Computed values

When monoclinic Li$_{2}$Al$_{2}$CrSbO$_{8}$ (Cm, monoclinic) is calculated with r²SCAN+U, the maximum longitudinal piezoelectric strain coefficient is 1.3 pC/N, the piezoelectric coefficient e$_{33}$ along the direction of its maximum is 0.24 C m⁻², the highest e$_{31}$,f of a substrate-clamped film is 0.32 C m⁻², the d$_{h}$ is 0.3 pC/N and the max. piezoelectric shear coefficient d$_{shear}$ is 2.9 pC/N.
When rhombohedral Al$_{3}$CrO$_{6}$ (R3, rhombohedral) is calculated with r²SCAN+U, the maximum longitudinal piezoelectric strain coefficient is 1.5 pC/N, the piezoelectric coefficient e$_{33}$ along the direction of its maximum is 0.51 C m⁻², the highest e$_{31}$,f of a substrate-clamped film is 0.31 C m⁻², the d$_{h}$ is 1.3 pC/N, the lowest eigenvalue of the piezoelectric strain tensor d$_{3jk}$ (field along polar axis 3) is 0.3 pC/N and the max. piezoelectric shear coefficient d$_{shear}$ is 2.6 pC/N.
When monoclinic Li$_{4}$Ni$_{3}$Ti$_{5}$O$_{16}$ (Cm, monoclinic) is calculated with r²SCAN+U, the maximum longitudinal piezoelectric strain coefficient is 9.7 pC/N, the piezoelectric coefficient e$_{33}$ along the direction of its maximum is 1.95 C m⁻², the highest e$_{31}$,f of a substrate-clamped film is 0.88 C m⁻², the d$_{h}$ is 6.3 pC/N and the max. piezoelectric shear coefficient d$_{shear}$ is 15.2 pC/N.
We ran r²SCAN+rVV10 on orthorhombic BaFeF$_{4}$ (Cmc2$_{1}$, orthorhombic) and found that its maximum longitudinal piezoelectric strain coefficient is 3.05 pC/N, its piezoelectric coefficient e$_{33}$ along the direction of its maximum is 0.19 C m⁻², its highest e$_{31}$,f of a substrate-clamped film is 0.41 C m⁻², its d$_{h}$ is 4.3 pC/N, its lowest eigenvalue of the piezoelectric strain tensor d$_{3jk}$ (field along polar axis 3) is -2.5 pC/N and its max. piezoelectric shear coefficient d$_{shear}$ is 14.1 pC/N.
We ran r²SCAN+U+rVV10 on rhombohedral V$_{3}$MoO$_{6}$ (R3, rhombohedral) and found that its maximum longitudinal piezoelectric strain coefficient is 1.59 pC/N, its piezoelectric coefficient e$_{33}$ along the direction of its maximum is 0.52 C m⁻², its highest e$_{31}$,f of a substrate-clamped film is 0.14 C m⁻², its d$_{h}$ is 1.8 pC/N, its lowest eigenvalue of the piezoelectric strain tensor d$_{3jk}$ (field along polar axis 3) is -1.1 pC/N and its max. piezoelectric shear coefficient d$_{shear}$ is 2.6 pC/N.
When triclinic Mn$_{3}$PaO$_{6}$ (P1, triclinic) is calculated with DFT (r2SCAN), the maximum longitudinal piezoelectric strain coefficient is 15.5 pC/N, the piezoelectric coefficient e$_{33}$ along the direction of its maximum is 1.44 C m⁻², the highest e$_{31}$,f of a substrate-clamped film is 1.05 C m⁻², the d$_{h}$ is 9.68 pC/N and the max. piezoelectric shear coefficient d$_{shear}$ is 19.9 pC/N.
We ran DFT (r2SCAN) on orthorhombic NaO$_{3}$ (Imm2, orthorhombic) and found that its maximum longitudinal piezoelectric strain coefficient is 20.5 pC/N, its piezoelectric coefficient e$_{33}$ along the direction of its maximum is 0.45 C m⁻², its highest e$_{31}$,f of a substrate-clamped film is 0.50 C m⁻², its d$_{h}$ is 4.2 pC/N, its lowest eigenvalue of the piezoelectric strain tensor d$_{3jk}$ (field along polar axis 3) is -12.47 pC/N and its max. piezoelectric shear coefficient d$_{shear}$ is 30.4 pC/N.
We ran DFT (r2SCAN) on Ca11Fe2N10 (Cm) and found that its maximum longitudinal piezoelectric strain coefficient is 12.4 pC/N, its piezoelectric coefficient e$_{33}$ along the direction of its maximum is 0.92 C m⁻², its highest e$_{31}$,f of a substrate-clamped film is 0.92 C m⁻², its d$_{h}$ is 13.8 pC/N and its max. piezoelectric shear coefficient d$_{shear}$ is 22.2 pC/N.